Simulation summary

crystal & symmetry & case & method & remark & result \\
\hline
weberite Ca2Sb2O7 & - & chlorine-for-oxygen substitution, site 8h at 0 0.09 0.27, in the growth that favours it most & r²SCAN with HSE06 band edges & further charges may be stable & formation energy with Fermi level at valence band top (charge +1) -1.19 eV \\
Na(O2)2 & P4/mbm & - & r²SCAN shifted to the HSE06 gap & - & direct absorption at 589 nm 13 per μm \\